Simulation summary

Formula, Symmetry, Case, Method, Remark, Result
GaAl3N3As, P3m1, -, PBEsol, -, frequency of the lowest Γ-point optical mode (negative values denote imaginary frequencies) 58.57 1/cm
Sr2Fe2OSe2F2, I4/mmm, at 8 GPa, MACE-MPA-0 (machine-learned potential), -, frequency of the lowest Γ-point optical mode (negative values denote imaginary frequencies) 65.65 1/cm
scandium indium yttrium nitride Sc2InYN4, P2/m, -, PET-OMat-S (machine-learned potential), -, frequency of the lowest Γ-point optical mode (negative values denote imaginary frequencies) 111.1 1/cm; directionally averaged lattice thermal conductivity κ_L at room temperature 7.535 W/mK; average κ_L at room temperature (isotopically pure) 7.538 W/mK
Ba2Mg, I4/mmm, -, vdW-DF2, -, frequency of the lowest Γ-point optical mode (negative values denote imaginary frequencies) 54.82 1/cm
linzhiite (FeSi2), -, -, PET-OMat-S (machine-learned potential), -, frequency of the lowest Γ-point optical mode (negative values denote imaginary frequencies) 214.6 1/cm
AlScPAs, R3m, -, r2SCAN+D3(BJ)-ATM, -, frequency of the lowest Γ-point optical mode (negative values denote imaginary frequencies) 30.74 1/cm; average ε_∞ 8.124; polarization-averaged long-wavelength refractive index 2.850
InGa2AlAs4, I-42m, -, PET-OMAD-S (machine-learned potential), -, frequency of the lowest Γ-point optical mode (negative values denote imaginary frequencies) 58.15 1/cm
ordered AlP0.4Sb0.6, I-4m2, -, PET-MAD-S 1.6 (machine-learned potential), -, frequency of the lowest Γ-point optical mode (negative values denote imaginary frequencies) 57.81 1/cm; directionally averaged lattice thermal conductivity κ_L at room temperature 26.74 W/mK; lattice thermal conductivity perpendicular to the c axis at room temperature 31.73 W/mK; average κ_L at room temperature (isotopically pure) 27.26 W/mK
sodium iridium fluoride NaIrF6, R-3, -, PBEsol, doubtful: two programs disagree under PBEsol, frequency of the lowest Γ-point optical mode (negative values denote imaginary frequencies) 50.36 1/cm
BiInF4, C2/c, -, HSE06, -, frequency of the lowest Γ-point optical mode (negative values denote imaginary frequencies) -92.73 1/cm
InAl3Sb4, I-42m, -, r2SCAN, -, frequency of the lowest Γ-point optical mode (negative values denote imaginary frequencies) 59.99 1/cm; directionally averaged lattice thermal conductivity κ_L at room temperature 21.14 W/mK; lattice thermal conductivity perpendicular to the c axis at room temperature 21.82 W/mK; lattice thermal conductivity κ_L along c at room temperature 19.79 W/mK; average κ_L at room temperature (isotopically pure) 21.43 W/mK
HfSnPt2Se8, P2/m, -1.2% uniaxial strain along [100], rVV10, -, frequency of the lowest Γ-point optical mode (negative values denote imaginary frequencies) -65.49 1/cm
InHCl, I4/mmm, at 4 GPa, HSE06, -, frequency of the lowest Γ-point optical mode (negative values denote imaginary frequencies) 35.61 1/cm
ordered In0.8Ga0.2P0.2Sb0.8, R3m, -, PBEsol, -, frequency of the lowest Γ-point optical mode (negative values denote imaginary frequencies) 25.65 1/cm
ScCu4In intermetallic, F-43m, -, PET-OMAD-S (machine-learned potential), -, frequency of the lowest Γ-point optical mode (negative values denote imaginary frequencies) 93.34 1/cm
Pd4SnBi intermetallic, F-43m, lattice fixed to that of Ag4SnBi, PBEsol, -, frequency of the lowest Γ-point optical mode (negative values denote imaginary frequencies) -80.90 1/cm
Ni3Pd intermetallic, I4/mmm, -, MACE-MPA-0 (machine-learned potential), -, frequency of the lowest Γ-point optical mode (negative values denote imaginary frequencies) 147.6 1/cm
rubidium vanadium oxide Rb3VO4, I-42m, -, LDA+U, -, frequency of the lowest Γ-point optical mode (negative values denote imaginary frequencies) 25.46 1/cm; average ε_∞ 2.829; polarization-averaged long-wavelength refractive index 1.682; extraordinary minus ordinary refractive index 0.002
zirconium niobium arsenide ZrNbAs, I4/mmm, ε_biax = -1.6% in the (001) plane, PET-OMAD-S (machine-learned potential), -, frequency of the lowest Γ-point optical mode (negative values denote imaginary frequencies) 102.9 1/cm
CsCl-type MnNi, -, "under uniaxial strain of +1.6% in the [110] direction, other dimensions fixed", HSEsol, -, frequency of the lowest Γ-point optical mode (negative values denote imaginary frequencies) 250.7 1/cm
TaNb2Au6 intermetallic, R-3m, under 8 GPa, r2SCAN, -, frequency of the lowest Γ-point optical mode (negative values denote imaginary frequencies) 54.14 1/cm
yttrium rhodium fluoride YRhF6, R-3, -, PBEsol, doubtful, frequency of the lowest Γ-point optical mode (negative values denote imaginary frequencies) 87.48 1/cm
In5As4Sb, R3m, at 1.5 GPa, r2SCAN, -, frequency of the lowest Γ-point optical mode (negative values denote imaginary frequencies) 27.71 1/cm
tungsten arsenide WAs2, C2/m, ε_biax = +1% in the (001) plane, r2SCAN, -, frequency of the lowest Γ-point optical mode (negative values denote imaginary frequencies) 116.4 1/cm